Calculated properties

With GGA-PBEsol, we obtain for Zr3AlC2N2 (P3m1) a lowest zone-center optical phonon frequency (negative if imaginary) of 138.4 cm^-1, a phonon-induced electrical resistivity parallel to the basal plane at room temperature of 64.13 μΩ cm, an e-ph resistivity at room temperature (I ∥ c) of 36.31 μΩ cm, a dimensionless electron–phonon coupling λ$_{el}$-ph of 0.489 and an electron mean free path (EMFP) at room temperature of 5.056 nm.